Q: What does r²SCAN+rVV10 give for MoPt3 (#166)?
A: The atomic volume is 15.1 Å³/atom.